Computed values

DFT-PBEsol run on RuPt (#187), pressurized to 8 GPa finished: calculated band gap = 0.00 eV
DFT-PBE run on Ba4Nb2O9 (#164) finished: formation energy = -2.90 eV/atom
revPBE run on RuCoB (Fmmm) finished: magnetic moment = 0.51 μB/atom
DFT-r2SCAN run on rock-salt germanium monoselenide (#225) finished: longitudinal speed of sound in a polycrystal = 4.717 km/s, transverse speed of sound in a polycrystal = 2.907 km/s, elastic Debye temperature = 339.8 K
DFT-r2SCAN run on elemental iron (#139), under uniaxial strain of +2.4% in the [001] direction finished: magnetic moment = 0.00 μB/atom [measured: Fe (bct, I4/mmm): saturation moment per atom 2.2 μB (40 K, 0.8 nm film on MgO(001), Au capped, polarised neutron reflection)]
PET-OMAD-S (machine-learned potential) run on K2CuLaCl6 (#225), pressurized to 4 GPa finished: volume = 25.2 Å³/atom
MACE-MPA-0 (machine-learned potential) run on CoNi2Al2 (#139) finished: formation energy = -0.49 eV/atom
PBE+D3(BJ) run on NbW3S2Se6 (#8), under biaxial strain of +1.6% in the (001) plane finished: lattice constant a = 26.10 Å, lattice constant b = 3.337 Å, lattice constant c = 5.662 Å, density = 8.179 g/cm³, mean distance to the nearest neighbour = 2.482 Å, shortest distance from S to its first shell of neighbours = 2.408 Å
PBE0@PBE run on magnesium zirconium trioxide (#221) finished: calculated smallest direct gap = 3.301 eV
DFT-HSE06 run on SnZrSe2Te2, sheet finished: calculated band gap = 0.00 eV
DFT-PBEsol run on ordered In0.5Al0.5Sb (#115), under uniaxial strain of -1% in the [100] direction finished: lowest optical phonon at the zone centre (negative if imaginary) = 45.61 cm⁻¹
HSEsol run on Ti2Ni2InP (R3m) finished: calculated smallest direct gap = 0.353 eV
GFN1-xTB (tight binding) run on ordered Sb0.5As2.5Ga2 (#8) finished: lowest optical phonon at the zone centre (negative if imaginary) = 29.61 cm⁻¹
HSE06@PBE run on GeBrI, sheet finished: calculated band gap = 3.06 eV
DFT-PBE run on SnSiO4 (C2), at 3 GPa finished: lattice constant a = 5.013 Å, lattice constant b = 9.223 Å, lattice constant c = 8.483 Å, density = 3.570 g/cm³, mean distance to the nearest neighbour = 1.703 Å, shortest distance from Si to its first shell of neighbours = 1.617 Å
LAK run on Ag3In3BiSb (#6) (remark: doubtful: it includes the strain energy of another functional's geometry) finished: formation energy = 0.13 eV/atom